DFT results

With r²SCAN, we obtain for Sc3Cu2Ga [P-3m1] a ΔEf of -0.41 eV/atom.
With r²SCAN, we obtain for CoPtGe2 [P21/m] a N(EF) with SOC of 0.18 per eV per atom.
With r²SCAN+rVV10, we obtain for Y6RhBi2 [P-62m] a n(Y 4d) per atom summed over filled states of 2.0, a band center ε_4d − EF of occupied Y states of -1.82 eV, a n(Rh 4d) per atom summed over filled states of 8.3, a band center ε_4d − EF of occupied Rh states of -2.59 eV, a n(Bi 6s) per atom summed over filled states of 1.6 and a band center ε_6s − EF of occupied Bi states of -11.46 eV.
Calculations on Na4Sc3VO8 [R-3m] with r²SCAN+U yield an electric field gradient Vzz at Sc of 2.61 ×10²¹ V/m², an EFG asymmetry (Sc) of 0.02, a Sc quadrupolar coupling constant CQ (absolute value) of 13.9 MHz, a highest nuclear quadrupole resonance frequency of scandium of 2.98 MHz, an electric field gradient Vzz at V of 8.08 ×10²¹ V/m² and an EFG asymmetry (V) of 0.02.